Simulation summary

* Pca2_1 ZrO2:(Gd,Si) with 6.25% Gd and 3.12% Si on the cation sublattice and 1.56% charge-compensating V_O on the O sublattice, fully relaxed, one Zr29Gd2SiO63 special quasirandom structure (SQS), single-domain, x_1 along the long axis and x_3 along P, with P referenced to fluorite: LDA (remark: not checked against measurements) elastic constant C44 68 GPa, elastic constant C55 65 GPa, elastic constant C66 103 GPa